Formula; Space group; Case; Method; Static dielectric constant used in AMSET; Effective polar optical phonon energy [meV]
Cu2CdSiSe4; Pmn21; -; phonons at Γ and the response to a field (r²SCAN+rVV10); 10.5; 22
zinc-blende CdTe; -; temperature: 600, bands: hse06, carriers: electrons, doping: 19; phonons at Γ and the response to a field (r²SCAN+rVV10); 10.4; 21
InTeS; P21; temperature: 900, bands: hse06, carriers: electrons, doping: 19; phonons at Γ and the response to a field (r²SCAN+rVV10); 11.8; 14
cubic BaZrO3; Pm-3m; -; phonons at Γ and the response to a field (r²SCAN); 54.3; 67
RbCaAs; P4/nmm; -; phonons at Γ and the response to a field (r²SCAN+rVV10); 10.9; 16
Li2CdSnS4; Pmn21; -; phonons at Γ and the response to a field (r²SCAN); 7.5; 36
rhombohedral K1 Te2 Y1; No. 166; -; phonons at Γ and the response to a field (r²SCAN+rVV10); 11.4; 23
rhombohedral In4 S8 Sn1; No. 160; -; phonons at Γ and the response to a field (r²SCAN+rVV10); 12.4; 36